DFT results

| crystal | space group | system | theory | computed minimum direct band gap [eV] |
|---|---|---|---|---|
| C1 N6 O1 | Pnma | at 3 GPa | r²SCAN+D3(BJ) | 3.714 |